HfPdGe (F-43m) by PBEsol on HSE06 bands + SOC => electron mobility at 300 K (mean over directions) 148.7 cm²/(V s), hole mobility at 300 K (mean over directions) 133.3 cm²/(V s)
NaRhSSe (R3m) by PBEsol on HSE06 bands + SOC => electron mobility at 300 K (mean over directions) 211.9 cm²/(V s), electron mobility at 300 K (in the basal plane) 249.9 cm²/(V s), electron mobility at 300 K (along c) 135.8 cm²/(V s)
2H-WSe2, uniaxial strain ε = -1% along [11-20] by PBEsol on HSE06 bands + SOC (remark: doubtful) => electron mobility at 300 K (mean over directions) 227.9 cm²/(V s), electron mobility at 300 K (along the stress) 229.1 cm²/(V s), electron mobility at 300 K (across the stress, on average) 227.4 cm²/(V s); vs experimental value: unstrained WSe2 (P63/mmc): electron mobility = 100 cm²/(V s)
AlBN2 (Pmn2_1) by PBEsol on HSE06 bands + SOC => electron mobility at 300 K (mean over directions) 173.6 cm²/(V s), electron mobility at 300 K (in the strained plane, on average) 177.2 cm²/(V s), electron mobility at 300 K (normal to the strained plane) 166.4 cm²/(V s), hole mobility at 300 K (mean over directions) 54.67 cm²/(V s), hole mobility at 300 K (in the strained plane, on average) 25.00 cm²/(V s), hole mobility at 300 K (normal to the strained plane) 114.0 cm²/(V s)
SiTe (Cmc2_1), (010)-plane biaxial strain: -2% by PBEsol on HSE06 bands + SOC => electron mobility at 300 K (mean over directions) 397.6 cm²/(V s), electron mobility at 300 K (in the strained plane, on average) 364.8 cm²/(V s), electron mobility at 300 K (normal to the strained plane) 463.1 cm²/(V s), hole mobility at 300 K (mean over directions) 17.54 cm²/(V s), hole mobility at 300 K (in the strained plane, on average) 23.23 cm²/(V s), hole mobility at 300 K (normal to the strained plane) 6.162 cm²/(V s)
InAlSb2 (P-4m2) by PBEsol on HSE06 bands + SOC => electron mobility at 300 K (mean over directions) 7057 cm²/(V s), electron mobility at 300 K (in the basal plane) 7011 cm²/(V s), electron mobility at 300 K (along c) 7149 cm²/(V s), hole mobility at 300 K (mean over directions) 605.4 cm²/(V s), hole mobility at 300 K (in the basal plane) 663.4 cm²/(V s), hole mobility at 300 K (along c) 489.4 cm²/(V s); vs experimental value: Al0.5In0.5Sb (alloy, F-43m): hole mobility = 80 cm²/(V s) (298 K); In0.5Al0.5Sb (alloy, F-43m): hole mobility = 80 cm²/(V s) (298 K, p-type)
ScY2AlN4 (I-4) by PBEsol on HSE06 bands + SOC => electron mobility at 300 K (mean over directions) 17.34 cm²/(V s), electron mobility at 300 K (in the basal plane) 18.16 cm²/(V s), electron mobility at 300 K (along c) 15.71 cm²/(V s), hole mobility at 300 K (mean over directions) 61.59 cm²/(V s), hole mobility at 300 K (in the basal plane) 68.40 cm²/(V s), hole mobility at 300 K (along c) 47.97 cm²/(V s)
ScGaAl2N4 (Cmmm), uniaxial strain ε = +1.2% along [100] by PBEsol on HSE06 bands + SOC => electron mobility at 300 K (mean over directions) 217.6 cm²/(V s), electron mobility at 300 K (along the stress) 320.4 cm²/(V s), electron mobility at 300 K (across the stress, on average) 166.2 cm²/(V s), hole mobility at 300 K (mean over directions) 82.52 cm²/(V s), hole mobility at 300 K (along the stress) 80.93 cm²/(V s), hole mobility at 300 K (across the stress, on average) 83.31 cm²/(V s)
TaRuAs (F-43m) by PBEsol on HSE06 bands + SOC => electron mobility at 300 K (mean over directions) 501.4 cm²/(V s), hole mobility at 300 K (mean over directions) 153.0 cm²/(V s)
Y2O2Se (P-3m1), (0001)-plane biaxial strain: +1.2% by PBEsol on HSE06 bands + SOC => electron mobility at 300 K (mean over directions) 45.22 cm²/(V s), electron mobility at 300 K (in the strained plane, on average) 47.72 cm²/(V s), electron mobility at 300 K (normal to the strained plane) 40.23 cm²/(V s), hole mobility at 300 K (mean over directions) 28.86 cm²/(V s), hole mobility at 300 K (in the strained plane, on average) 39.86 cm²/(V s), hole mobility at 300 K (normal to the strained plane) 6.841 cm²/(V s)
MgZnSeTe (R3m), (0001)-plane biaxial strain: +1.6% by PBEsol on HSE06 bands + SOC (remark: doubtful) => electron mobility at 300 K (mean over directions) 564.5 cm²/(V s), electron mobility at 300 K (in the strained plane, on average) 581.4 cm²/(V s), electron mobility at 300 K (normal to the strained plane) 530.9 cm²/(V s), hole mobility at 300 K (mean over directions) 96.55 cm²/(V s), hole mobility at 300 K (in the strained plane, on average) 138.1 cm²/(V s), hole mobility at 300 K (normal to the strained plane) 13.50 cm²/(V s)
ZrRhSb (F-43m) by PBEsol on HSE06 bands + SOC => electron mobility at 300 K (mean over directions) 31.03 cm²/(V s), electron mobility at 300 K (in the strained plane, on average) 31.03 cm²/(V s), electron mobility at 300 K (normal to the strained plane) 31.03 cm²/(V s), hole mobility at 300 K (mean over directions) 150.9 cm²/(V s), hole mobility at 300 K (in the strained plane, on average) 150.9 cm²/(V s), hole mobility at 300 K (normal to the strained plane) 150.9 cm²/(V s)
rutile GeO2 (P4_2/mnm), uniaxial strain ε = +1% along [001] by PBEsol on HSE06 bands + SOC => electron mobility at 300 K (mean over directions) 460.6 cm²/(V s), electron mobility at 300 K (along the stress) 570.4 cm²/(V s), electron mobility at 300 K (across the stress, on average) 405.6 cm²/(V s)
InGa2P2As (I-4m2), at 1.5 gigapascals by PBEsol on HSE06 bands + SOC => electron mobility at 300 K (mean over directions) 2966 cm²/(V s), electron mobility at 300 K (in the basal plane) 3104 cm²/(V s), electron mobility at 300 K (along c) 2691 cm²/(V s), hole mobility at 300 K (mean over directions) 366.2 cm²/(V s), hole mobility at 300 K (in the basal plane) 403.2 cm²/(V s), hole mobility at 300 K (along c) 292.2 cm²/(V s)
SiP (R-3m) by PBEsol on HSE06 bands + SOC => electron mobility at 300 K (mean over directions) 197.6 cm²/(V s), electron mobility at 300 K (in the basal plane) 199.3 cm²/(V s), electron mobility at 300 K (along c) 194.4 cm²/(V s), electron mobility at 300 K (in the strained plane, on average) 199.3 cm²/(V s), electron mobility at 300 K (normal to the strained plane) 194.4 cm²/(V s)
rock-salt MgS (Fm-3m) by PBEsol on HSE06 bands + SOC => electron mobility at 300 K (mean over directions) 139.5 cm²/(V s)